{"compound": "RuPdSi4", "space_group": "R-3m", "method": "HSE06", "computed band gap [eV]": 0.00}
{"compound": "Pb4ZnSe3Te2", "space_group": "R-3m", "method": "PET-OMat-S (machine-learned potential)", "energy of formation [eV/atom]": -0.43}
{"compound": "ordered Mg₃PdAl₀.₅Ga₀.₅", "space_group": "Pmm2", "method": "r2SCAN", "longest distance from Ga to its first shell of neighbours [Å]": 3.005}
{"compound": "HfZr2S3Te3", "space_group": "Cm", "system": "-2.4% biaxial strain in the (001) plane", "method": "r²SCAN+D3(BJ)", "volume [Å³/atom]": 26.0}